Relaxed structures from a DFT study of MoO2Cl2 adsorbed on bare InAs(110)

They can include metastable forms and reference structures, such as a clean host or a free molecule. Learned potentials proposed many of the starting structures, and made any amorphous part.

A slab (As30Cl2In30MoO2), relaxed in r2SCAN+rVV10 with the first 24 atoms held:
65
Lattice="12.9027 0 0 0 12.1648 0 0 0 30" pbc="T T F"
As 2.15 1.718 5.001
As 6.451 1.719 5
As 10.752 1.718 5.001
As 2.151 7.801 5
As 6.451 7.801 5
As 10.752 7.801 5
In 0 0.429 5.724
In 4.301 0.43 5.723
In 8.601 0.43 5.723
In 0 6.512 5.723
In 4.301 6.512 5.723
In 8.602 6.512 5.723
In 2.15 3.001 7.326
In 6.451 3 7.326
In 10.753 3.001 7.326
In 2.151 9.083 7.326
In 6.451 9.083 7.326
In 10.752 9.083 7.326
As 0 4.536 7.421
As 4.301 4.535 7.42
As 8.602 4.535 7.42
As 0 10.617 7.421
As 4.301 10.618 7.421
As 8.602 10.618 7.421
As 10.747 1.498 9.533
In 0.015 6.127 9.529
In 8.599 6.111 9.546
As 2.164 1.535 9.566
As 6.435 1.53 9.561
In 4.298 6.081 9.572
As 6.442 7.64 9.567
As 2.162 7.662 9.578
As 10.755 7.658 9.572
In 0.021 12.147 9.572
In 4.298 12.118 9.59
In 8.575 12.139 9.574
In 10.77 3.116 11.615
As 0.027 4.583 11.629
As 4.311 4.545 11.72
As 8.588 4.562 11.657
As 4.295 10.557 11.735
As 8.592 10.576 11.713
As 12.883 10.625 11.742
In 2.152 3.032 11.769
In 6.46 3.007 11.773
In 2.117 9.028 11.884
In 6.455 9.004 11.866
In 10.749 9.028 11.871
In 0.197 0.437 13.414
In 4.315 0.407 13.372
In 8.44 0.362 13.409
In 4.29 6.49 13.475
In 8.653 6.334 13.591
In 12.834 6.308 13.603
As 10.737 1.606 13.846
As 2.241 1.798 14.149
As 6.409 1.763 14.139
As 2.1 7.71 14.179
As 6.479 7.714 14.178
As 10.753 7.784 14.167
O 9.207 4.569 15.006
Cl 12.491 4.107 15.184
Mo 10.142 3.347 15.782
O 9.069 2.135 16.252
Cl 10.779 4.035 17.86

A slab (As30Cl2In30MoO2), relaxed in r2SCAN+rVV10 with the first 24 atoms held:
65
Lattice="12.9027 0 0 0 12.1648 0 0 0 30" pbc="T T F"
As 2.15 1.718 5.001
As 6.451 1.719 5
As 10.752 1.718 5.001
As 2.151 7.801 5
As 6.451 7.801 5
As 10.752 7.801 5
In 0 0.429 5.724
In 4.301 0.43 5.723
In 8.601 0.43 5.723
In 0 6.512 5.723
In 4.301 6.512 5.723
In 8.602 6.512 5.723
In 2.15 3.001 7.326
In 6.451 3 7.326
In 10.753 3.001 7.326
In 2.151 9.083 7.326
In 6.451 9.083 7.326
In 10.752 9.083 7.326
As 0 4.536 7.421
As 4.301 4.535 7.42
As 8.602 4.535 7.42
As 0 10.617 7.421
As 4.301 10.618 7.421
As 8.602 10.618 7.421
In 0.014 0.043 9.537
In 8.584 0.048 9.534
As 10.755 7.555 9.499
In 4.299 0.006 9.572
As 2.162 1.582 9.582
As 6.436 1.584 9.583
As 10.752 1.578 9.574
In 0.032 6.049 9.58
In 4.303 6.024 9.6
In 8.573 6.05 9.577
As 2.17 7.606 9.563
As 6.434 7.607 9.561
In 10.746 9.173 11.562
As 0.013 10.638 11.625
As 8.581 10.638 11.616
As 4.295 10.623 11.712
As 4.306 4.486 11.769
As 8.612 4.534 11.751
As 12.896 4.532 11.754
In 2.143 9.097 11.765
In 6.449 9.101 11.76
In 2.132 2.944 11.894
In 6.478 2.938 11.9
In 10.754 2.953 11.871
In 0.136 6.512 13.435
In 4.296 6.512 13.405
In 8.453 6.522 13.418
In 4.306 0.395 13.473
In 8.683 0.203 13.573
In 12.842 0.226 13.568
As 10.748 7.778 13.824
As 6.399 7.888 14.147
As 2.11 1.605 14.182
As 6.51 1.591 14.185
As 10.755 1.687 14.16
As 2.194 7.883 14.152
O 9.378 10.474 14.918
O 12.197 10.541 14.956
Mo 10.798 9.812 15.64
Cl 11.043 7.885 16.981
Cl 10.665 10.922 17.642

A slab (As30Cl2In30MoO2), relaxed in r2SCAN+rVV10 with the first 24 atoms held:
65
Lattice="12.9027 0 0 0 12.1648 0 0 0 30" pbc="T T F"
As 2.15 1.718 5.001
As 6.451 1.719 5
As 10.752 1.718 5.001
As 2.151 7.801 5
As 6.451 7.801 5
As 10.752 7.801 5
In 0 0.429 5.724
In 4.301 0.43 5.723
In 8.601 0.43 5.723
In 0 6.512 5.723
In 4.301 6.512 5.723
In 8.602 6.512 5.723
In 2.15 3.001 7.326
In 6.451 3 7.326
In 10.753 3.001 7.326
In 2.151 9.083 7.326
In 6.451 9.083 7.326
In 10.752 9.083 7.326
As 0 4.536 7.421
As 4.301 4.535 7.42
As 8.602 4.535 7.42
As 0 10.617 7.421
As 4.301 10.618 7.421
As 8.602 10.618 7.421
In 4.285 0.044 9.529
In 8.604 0.03 9.546
As 6.456 7.58 9.533
In 0.003 0 9.572
As 2.139 1.58 9.578
As 6.447 1.576 9.573
As 10.761 1.559 9.568
In 0.003 6.037 9.59
In 4.28 6.064 9.572
In 8.629 6.056 9.573
As 2.137 7.617 9.566
As 10.768 7.612 9.561
In 6.432 9.199 11.615
As 4.272 10.666 11.63
As 0.005 4.475 11.735
As 4.32 4.544 11.743
As 8.609 4.495 11.713
As 8.614 10.645 11.655
As 12.891 10.627 11.72
In 2.148 9.115 11.768
In 10.742 9.091 11.772
In 2.183 2.947 11.885
In 6.454 2.947 11.872
In 10.747 2.924 11.867
In 8.76 6.448 13.408
In 4.103 6.522 13.414
In 12.886 6.49 13.371
In 0.009 0.408 13.474
In 4.367 0.226 13.603
In 8.551 0.252 13.589
As 6.465 7.694 13.848
As 10.792 7.848 14.139
As 2.057 7.88 14.148
As 2.199 1.628 14.18
As 10.723 1.633 14.177
As 6.451 1.7 14.168
O 8.008 10.644 14.997
Cl 4.711 10.186 15.189
Mo 7.059 9.44 15.785
O 8.114 8.219 16.271
Cl 6.441 10.177 17.853

A slab (As30Cl2In30MoO2), relaxed in r2SCAN+rVV10 with the first 24 atoms held:
65
Lattice="12.9027 0 0 0 12.1648 0 0 0 30" pbc="T T F"
As 2.15 1.718 5.001
As 6.451 1.719 5
As 10.752 1.718 5.001
As 2.151 7.801 5
As 6.451 7.801 5
As 10.752 7.801 5
In 0 0.429 5.724
In 4.301 0.43 5.723
In 8.601 0.43 5.723
In 0 6.512 5.723
In 4.301 6.512 5.723
In 8.602 6.512 5.723
In 2.15 3.001 7.326
In 6.451 3 7.326
In 10.753 3.001 7.326
In 2.151 9.083 7.326
In 6.451 9.083 7.326
In 10.752 9.083 7.326
As 0 4.536 7.421
As 4.301 4.535 7.42
As 8.602 4.535 7.42
As 0 10.617 7.421
As 4.301 10.618 7.421
As 8.602 10.618 7.421
In 4.285 0.044 9.537
In 8.617 0.046 9.534
As 6.451 7.556 9.499
In 0 0.006 9.571
As 2.138 1.582 9.582
As 6.451 1.578 9.575
As 10.766 1.582 9.582
In 0 6.025 9.6
In 8.631 6.05 9.578
In 4.271 6.05 9.577
As 2.133 7.607 9.562
As 10.77 7.606 9.562
In 6.453 9.17 11.566
As 4.287 10.638 11.624
As 8.62 10.637 11.618
As 0.001 10.622 11.71
As 4.307 4.534 11.751
As 8.592 4.533 11.752
As 12.901 4.487 11.769
In 2.155 9.099 11.762
In 10.751 9.098 11.762
In 2.172 2.942 11.895
In 10.727 2.941 11.896
In 6.45 2.954 11.871
In 0.002 6.513 13.405
In 4.162 6.517 13.427
In 8.742 6.518 13.426
In 12.901 0.394 13.471
In 4.368 0.219 13.57
In 8.522 0.213 13.567
As 6.451 7.781 13.832
As 2.105 7.885 14.148
As 10.801 7.883 14.149
As 2.195 1.602 14.183
As 10.698 1.592 14.181
As 6.448 1.69 14.162
O 7.843 10.495 14.927
O 5.021 10.521 14.956
Mo 6.432 9.822 15.65
Cl 6.345 7.899 17.008
Cl 6.503 10.965 17.637
